{"compound": "Al₃P₂As", "space_group": "P3m1", "method": "PET-OMAD-S (machine-learned potential)", "elastic stiffness c44 [GPa]": 35.06, "Poisson's ratio (Voigt–Reuss–Hill average)": 0.281, "empirical Vickers hardness estimate [GPa]": 6.029, "v_L (polycrystal) [km s⁻¹]": 6.800, "polycrystalline shear wave velocity [km s⁻¹]": 3.751, "Debye temperature Θ_D from the average sound velocity [K]": 449.3}